Simulation summary

layered LiTiO$_{2}$(11$\bar{2}$0) surface [#166], 4.3 Å film / DFT-r2SCAN / surface energy: 1.71 J/m^2
Fe2CuNi [P4/mmm], (110) surface, 7.1 Å film / PET-OMat-S (machine-learned potential) / surface energy: 2.17 J/m^2
rhombohedral BaSrCuO$_{2}$Br(11$\bar{2}$0) surface [#160], 4.1 Å film / DFT (LDA) / surface energy: 0.60 J/m^2
Li2CuAlAs2 [R3m], (11-20) surface, 8.3 Å film / DFT-PBE (remark: doubtful: it includes the strain energy of another functional's geometry) / surface energy: 0.52 J/m^2
orthorhombic tridymite (SiO2) [C2221], (110) surface, 4.4 Å film / DFT-PBE (remark: doubtful: it includes the strain energy of another functional's geometry) / surface energy: 0.55 J/m^2; vs lab value: SiO2 (amorphous): mean surface energy = 0.259 J/m² (296 K, surface enthalpy, dried precipitated silica gel, heat of solution calorimetry)
InGaPAs [P3m1], (11-20) surface, 8.1 Å film / PET-OMat-S (machine-learned potential) / surface energy: 0.48 J/m^2
orthorhombic MgGeN$_{2}$(010) surface [#33], 13.3 Å film / MACE-MPA-0 (machine-learned potential) / surface energy: 1.81 J/m^2
rhombohedral W$_{4}$Mo(0001) surface [#166], 9.1 Å film / DFT-PBE (remark: doubtful: it includes the strain energy of another functional's geometry) / surface energy: 3.62 J/m^2